With LDA, we obtain for a neutral indium-on-scandium antisite defect (InSc) in Sc₃FeIn₃Ge₂ (space group P31m, #157) (supercell size: 27 atoms, reference: pure elements) (remark: doubtful: it includes the strain energy of another functional's geometry) an E_form of 2.27 eV. Calculations on a neutral sulfur-on-tungsten antisite defect (SW) (next to 6 S) in WSTe (space group P-6m2, #187) (supercell size: 24 atoms, reference: pure elements) with r²SCAN (remark: doubtful: it includes the strain energy of another functional's geometry) yield an E_form of 4.97 eV. Calculations on a neutral W-on-Hf antisite in HfNb2WN2 (space group P4mm) (24-atom cell, from the pure elements) with PBEsol yield an E_form of 2.04 eV. With r²SCAN, we obtain for a neutral native gallium interstitial (Gaᵢ) in Ga₃Al₃As₄Sb₂ (space group Pmm2, #25) (supercell size: 24 atoms, reference: pure elements) an E_form of 2.57 eV. Calculations on a neutral native oxygen interstitial (Oᵢ) in BaZnO₂ (space group Cmcm, #63) (supercell size: 32 atoms, reference: pure elements) with SevenNet-0+D3(BJ) (machine-learned potential) yield an E_form of 0.36 eV. With MACE-MPA-0 (machine-learned potential), we obtain for a neutral cadmium-site vacancy (VCd) (next to 2 Se and 2 Te) in ordered Mg₀.₅Cd₀.₅Se₀.₇₅Te₀.₂₅ (space group Cm, #8) (supercell size: 32 atoms, reference: pure elements) an E_form of 1.66 eV. With PET-OMat-S (machine-learned potential), we obtain for a neutral magnesium-on-gold antisite defect (MgAu) in CaMg₂Au₂ (space group P4/mmm, #123) (supercell size: 30 atoms, reference: pure elements) an E_form of 1.44 eV. With r²SCAN, we obtain for a neutral manganese-on-gallium antisite defect (MnGa) in Hf₂Mn₃Ga (space group R-3m, #166) (supercell size: 24 atoms, reference: pure elements) (remark: doubtful) an E_form of -0.47 eV. With MACE-MPA-0 (machine-learned potential), we obtain for a neutral Mo interstitial in Ta2Mo4C3 (space group C2/m) (27-atom cell, from the pure elements) an E_form of 6.80 eV. Calculations on a neutral Pb-on-Se antisite (site 2 of 3) in Na2PbGeSe4 (space group Cm) (32-atom cell, from the pure elements) with SG4 (remark: doubtful: it includes the strain energy of another functional's geometry) yield an E_form of 2.16 eV. Calculations on a neutral K vacancy in Rb3KH4 (space group Pm-3m) (32-atom cell, from the pure elements) with r2SCAN+D3(BJ)-ATM yield an E_form of 3.21 eV. With MACE-MPA-0 (machine-learned potential), we obtain for a neutral indium-on-antimony antisite defect (InSb) (site 1 of 3) in In₃Al₄As₄Sb₃ (space group Cm, #8) (supercell size: 42 atoms, reference: pure elements) an E_form of 1.30 eV.